DFT results

Formula, Symmetry, System, Functional, Result
Al6GaN8Sc, P3m1, -, DFT (PBEsol), "C33 332.9 GPa; C44 68.79 GPa; Hill-averaged Poisson ratio 0.293; speed of sound (longitudinal, polycrystalline) 9.241 km s⁻¹; isotropic aggregate VS 5.004 km s⁻¹; elastic Debye temperature θD 747.1 K"
AgCuIn, P-6m2, under 6 GPa, DFT (PBEsol), average DOS within approximately ±0.4 eV of the Fermi level 0.212 states/eV per atom